At the HSE06@PBE level, a neutral oxygen vacancy defect (next to 1 P) in rhombohedral Li$_2$TaPO$_6$ (R3) (40-atom supercell) shows a calculated widest gap near the Fermi level of 3.939 eV and a calculated gap between filled and empty levels of 3.939 eV.

At the PBEsol level, trigonal MgCdZnO$_3$ (P3m1) ((0001) biaxial strain, ε$_∥$ = -1%) shows a calculated widest gap near the Fermi level of 1.046 eV and a calculated gap between filled and empty levels of 1.046 eV.

According to r²SCAN, lead at the lithium position in tetragonal LiAgO (P$\bar{4}$2m) (1 out of 8) has a calculated widest gap near the Fermi level of 1.006 eV and a calculated gap between filled and empty levels of 0.000 eV.

According to HSE06@PBE, a neutral tellurium vacancy defect (site 3 of 3) in trigonal WMoSeTe$_3$ (P3m1) (24-atom supercell) (remark: doubtful) has a calculated widest gap near the Fermi level of 0.595 eV.

According to HSE06@PBE, S substituting for O in CsO (Immm) (1 in 16) has a calculated widest gap near the Fermi level of 3.242 eV and a calculated gap between filled and empty levels of 3.242 eV.

In the lab, undoped Li3N (P6/mmm) shows a band gap of 2.2 eV (300 K). According to PBEsol, a neutral lithium vacancy defect (2-fold site) in alpha-Li$_3$N (32-atom supercell) has a calculated widest gap near the Fermi level of 1.014 eV and a calculated gap between filled and empty levels of 0.000 eV.

At the PBE level, a neutral aluminum vacancy defect in cubic ZnCdAl$_4$O$_8$ (F$\bar{4}$3m) (28-atom supercell) shows a calculated widest gap near the Fermi level of 2.627 eV and a calculated gap between filled and empty levels of 0.000 eV.

According to RPBE, tetragonal HfZrSi$_2$O$_8$ (I$\bar{4}$) has a calculated widest gap near the Fermi level of 4.328 eV and a calculated gap between filled and empty levels of 4.328 eV.